Calculated properties

| Compound | Space group | Functional | Bulk modulus [GPa] |
|---|---|---|---|
| rhombohedral U₄Co₃Ni | R3m | r2SCAN | 178 |
| monoclinic Ca₃Cu₈O₁₁ | P2/m | r2SCAN+U | 114 |
| rhombohedral Sr₃MgTcO₆ | R3̄c | r2SCAN | 115 |
| tetragonal V₃As₂O₉ | P4bm | r2SCAN+U | 44 |
| monoclinic Cs₆GaBi₃ | P2₁/m | r2SCAN+rVV10 | 13 |
| orthorhombic CoNi₂B | Pnma | r2SCAN | 239 |
| tetragonal Na₂RaSiO₄ | I4̄2m | r2SCAN | 77 |
| Mg2Cd3S5 | C2 | r2SCAN+rVV10 | 62 |
| monoclinic Li₅AsO | P2₁/m | r2SCAN+rVV10 | 45 |
| cubic Mn₃Te₄ | Fd3̄m | r2SCAN | 49 |
| rhombohedral Cu₃Co₃Se₈ | R3̄m | r2SCAN | 95 |
| triclinic Ca₂Mg₃CdNiS₇ | P1 | r2SCAN | 74 |